r2SCAN meta-GGA predicts that KPO3NH3 (potassium hydrogen phosphoramidate) (P2_1/c, monoclinic) (remark: without LO-TO splitting) has a highest optical phonon frequency at Γ of 3089 1/cm. r2SCAN meta-GGA predicts that BaCa4Cu2N4 (P4/ncc, tetragonal) (T = 600 K) has a third- to second-order force ratio F3/F2 in percent at classical thermal displacements of 27, a percentage share of four-phonon interactions in the scattering of heat-conducting phonons of 10 and a wave-like tunneling share of κL in percent of 23. r2SCAN with spin–orbit coupling gives valence-band holes in monazite-type lanthanum orthovanadate a (S²σ/τ)_max at T = 300 K of 6.3 ×10¹⁰ W/(m K² s), a (S²σ/τ)_max at T = 600 K of 8.0 ×10¹⁰ W/(m K² s) and a (S²σ/τ)_max at T = 900 K of 8.6 ×10¹⁰ W/(m K² s). r2SCAN meta-GGA predicts that BiMgMnO6 (P-1) (remark: may be too low, without LO-TO splitting) has a highest phonon frequency ω_max of 663 1/cm. r2SCAN+U predicts that AsNiO6Rh (P-31c, trigonal) (T = 300 K) has a median heat-carrier MFP of 52 nm, a median phonon group velocity (heat-carrying modes) of 3.5 km/s and a median relaxation time of heat-carrying phonons of 13 ps. r2SCAN+rVV10 predicts that AlK2NaP2 (Ibam, orthorhombic) (T = 300 K) has a median speed of heat-carrying phonons along the highest-κ direction of 2.2 km/s and a median lifetime of phonons carrying heat along the best-conducting direction of 7.1 ps. r2SCAN meta-GGA predicts that Al5CuS8 thiospinel (T = 600 K) has a phonon frequency below which 50% of the heat is carried for a grain size of 100 nm of 76 1/cm and a phonon frequency below which 90% of the heat is carried for a grain size of 100 nm of 222 1/cm. r2SCAN meta-GGA predicts that SrAg2SiSe2S2 (C2) has a high-frequency dielectric constant of 6.16, a lattice contribution to the static dielectric constant of 7.30, a refractive index n of 2.48, an optical anisotropy Δn of 0.246, a below-gap reflectance of 0.181 and an electronic polarizability of 28.5 Å³ per formula unit.